{"formula": "bismuth tin telluride (BiSn4Te3)", "sg": "I4/mmm", "xc": "r2SCAN+rVV10", "nearest neighbours (Bi–Sn) [Å]": 3.14, "nearest neighbours (Sn–Te) [Å]": 3.14}
{"formula": "strontium tantalum oxide (Sr3Ta2O8)", "sg": "C2/c", "xc": "DFT (r2SCAN)", "field gradient Vzz (Ta) [×10²¹ V/m²]": 17.7, "field gradient's asymmetry (Ta)": 0.95, "quadrupole coupling size (Ta) [MHz]": 1354, "highest NQR line (Ta) [MHz]": 262}